DFT results

crystal; symmetry; theory; result
NaO2Pr; I4_1/amd; r2SCAN; "electrons per atom (filled shells, Pr 5d) 1.3; band centre from the valence band top (filled shells, Pr 5d) -1.79 eV; electrons per atom (filled shells, O 2p) 5.0; band centre from the valence band top (filled shells, O 2p) -1.22 eV"
PdSn2Sr; R-3m; r2SCAN; "interband ε2 (3 eV) 10; interband ε2 (5 eV) 5.6"
MnP-type platinum monogermanide; Pnma; r2SCAN; "absorption of a small sphere in water (400 to 700 nm) 11 μm²/μm³; absorption of a small sphere in water (700 to 1350 nm) 5.9 μm²/μm³"
CuIrLa2Pd; P4/nmm; r2SCAN; "states at the Fermi level per eV per atom of its element (La 5d) 0.39; states at the Fermi level per eV per atom of its element (La 4f) 0.043; states at the Fermi level per eV per atom of its element (Ir 5d) 0.10; states at the Fermi level per eV per atom of its element (Pd 4d) 0.11; states at the Fermi level per eV per atom of its element (Cu 3d) 0.075"
CrMn3O8; R-3m; r2SCAN+U+rVV10; "other spins edge below the valence band top 0.52 eV; other spins edge above the conduction band bottom 1.51 eV"
K2PtCl6-type rubidium hexachlorozirconate; -; r2SCAN+rVV10; distance to the next valence band 0.00 eV
O9Ta3Y; P1; r2SCAN; "elastic constant (C44) 54.0 GPa; elastic constant (C55) 54.7 GPa; elastic constant (C66) 116 GPa; elastic constant (C14) 5.4 GPa; elastic constant (C15) 1.0 GPa; elastic constant (C16) 8.0 GPa"
CuIn6Rh5; P2/m; r2SCAN; elastic constant (C46) 5.8 GPa
CaMnN2; Pnma; r2SCAN; "field gradient Vzz (Ca) -1.15 ×10²¹ V/m²; field gradient's asymmetry (Ca) 0.85; quadrupole coupling size (Ca) 1.13 MHz; highest NQR line (Ca) 0.224 MHz; field gradient Vzz (Mn) 3.72 ×10²¹ V/m²; field gradient's asymmetry (Mn) 0.83"
In2LaRh; Cmcm; r2SCAN; "mean Bader basin volume (La) 23.1 Å³; mean Bader basin volume (Rh) 22.9 Å³; mean Bader basin volume (In) 23.5 Å³"
AtCsO3; R3m; r2SCAN; "electrons per atom (filled shells, Cs 5p) 6.0; band centre from the valence band top (filled shells, Cs 5p) -6.19 eV; electrons per atom (filled shells, At 6p) 2.1; band centre from the valence band top (filled shells, At 6p) -4.56 eV; electrons per atom (filled shells, O 2p) 5.0; band centre from the valence band top (filled shells, O 2p) -1.78 eV"
LaHfSbO6; P-31c; r2SCAN; "mean Bader charge (La) 2.31 e; mean Bader charge (Hf) 2.71 e; mean Bader charge (Sb) 3.06 e; mean Bader charge (O) -1.35 e"